First-principles data

cubic Fe2Pd (Fd-3m, cubic), Pd_Fe^0 defect, 24-atom host supercell by DFT-PBEsol => density of electronic states g(E) within roughly 0.4 eV on either side of the Fermi level 0.845 states/eV per atom, spin polarization ratio near the Fermi energy -15.81 %, total magnetization of the cell 37.58 μ_B, maximum site-projected spin moment 2.379 μ_B
2H-WTe2 (P63/mmc, hexagonal), Sc_W defect, site fraction 1/8 by DFT (LDA) (remark: doubtful) => total magnetization of the cell 0.002 μ_B, maximum site-projected spin moment 0.000 μ_B
cubic RhNiCuZn(1 1 0) surface (F-43m, cubic), film thickness 4.1 Å by MACE-MPA-0 (machine-learned potential) => surface energy γ 1.32 J m⁻²
tetragonal CsTl2NbTe4(0 0 1) surface (I-42m, tetragonal), film thickness 4.5 Å by DFT (LDA) (remark: doubtful: it includes the strain energy of another functional's geometry) => surface energy γ 0.17 J m⁻²
trigonal Sc2CuGa3(11-20) surface (P3m1, trigonal), film thickness 4.2 Å by DFT-r2SCAN => vacuum work function 4.25 eV
tetragonal In4SbTe3(1 0 0) surface (I4/mmm, tetragonal), film thickness 12.3 Å by DFT-r2SCAN => surface energy γ 0.24 J m⁻²
cubic Ni (Fm-3m, cubic), V_Ni^0 defect, 27-atom host supercell by DFT-r2SCAN => density of electronic states g(E) within roughly 0.4 eV on either side of the Fermi level 1.152 states/eV per atom, spin polarization ratio near the Fermi energy -74.32 %, total magnetization of the cell 18.97 μ_B, maximum site-projected spin moment 0.784 μ_B
tetragonal Ti8GaC4 (I4/m, tetragonal), O_i^0 defect, 26-atom supercell, elemental reference states by DFT-HSE06 (remark: doubtful: it includes the strain energy of another functional's geometry) => defect formation enthalpy ΔHf -4.05 eV
monoclinic InAl3As3Sb(0 1 0) surface (Cm, monoclinic), film thickness 10.4 Å by r²SCAN+D3(BJ) (remark: doubtful: it includes the strain energy of another functional's geometry) => surface energy γ 0.83 J m⁻²
orthorhombic Nb8As3P5 (Cmm2, orthorhombic), P_As^0 defect (site 1 of 2), 32-atom host supercell by DFT-r2SCAN => mean radial shift ⟨Δr⟩ of the defect's first neighbours (negative if inward) -0.044 Å, maximum host-atom displacement 0.047 Å
tetragonal CsRbH2Cl4(1 0 0) surface (I422, tetragonal), film thickness 10.7 Å by HISS+SOC => theoretical minimum direct energy gap 6.923 eV
orthorhombic AgSbS2(1 0 0) surface (Pnma, orthorhombic), film thickness 9.3 Å by optPBE-vdW => E_vac − E_CBM 4.81 eV